First-principles data

Ta5Mo (Cmmm); GGA-PBEsol; density of electronic states g(E) within roughly 0.2 eV on either side of the Fermi level 1.109 states/eV per atom; Voigt–Reuss–Hill shear modulus 65.97 GPa; E_Hill 179.8 GPa; ν (Hill average) 0.363; isotropic aggregate V_P 4.362 km/s; aggregate shear-wave velocity V_S 2.025 km/s
Y3Ru2Au (P4/mmm); r²SCAN; atomic volume 20.7 Å3/atom
YScO4 (Cm), calcium-on-yttrium substitution (Ca_Y), 1 in 4; GGA-PBEsol; net magnetic moment of the simulation cell (spin only) 1 μB; largest local spin magnetic moment μ_spin 0.105 μB
Na4FeO3 (Cc), neutral interstitial hydrogen (H_i), 48-atom cell; HSE (remark: doubtful); calculated maximum bandgap in the neighbourhood of the Fermi energy 1.173 eV
Na2Li2RuO4 (C2/m), platinum-on-lithium substitution (Pt_Li), 1 in 6; r²SCAN (remark: not the ground state); net magnetic moment of the simulation cell (spin only) 7 μB; largest local spin magnetic moment μ_spin 1.386 μB
(0001)-oriented Pd3Ag surface (P6_3/mmc), 6.9 Å film; SOGGA; density of electronic states g(E) within roughly 0.2 eV on either side of the Fermi level 1.418 states/eV per atom
ScHfPt6 (P4/mmm), neutral platinum-site vacancy (V_Pt) (next to 2 Hf, 8 Pt and 2 Sc), 32-atom cell; GGA-PBEsol; density of electronic states g(E) within roughly 0.4 eV on either side of the Fermi level 0.405 states/eV per atom
ordered Mg1.5Zn0.5IrSi (P3m1), copper-on-magnesium substitution (Cu_Mg) (next to 4 Ir, 4 Mg and 3 Si), 1 in 12; mBEEF; density of electronic states g(E) within roughly 0.4 eV on either side of the Fermi level 0.304 states/eV per atom
Mo2CrRuN4 (P-3m1), carbon-on-nitrogen substitution (C_N) (next to 3 Mo and 3 Ru), 1 in 16; mBEEF (remark: doubtful: it includes the strain energy of another functional's geometry); ΔE_sub -2.24 eV
(1 0 0)-oriented AuCu surface (I4_1/amd), 11.3 Å film; rev-vdW-DF2 (remark: doubtful: it includes the strain energy of another functional's geometry); γ_surf 1.48 J/m2
Ca4RhAu3 (R-3m); MACE-MPA-0 (machine-learned potential); formation energy -0.68 eV per atom
BaCa2Mg, thin (110)-oriented layer, about 12 Å thick (on the ordered crystal's own axes), with La for the outermost Ca; r²SCAN; work function Φ 2.71 eV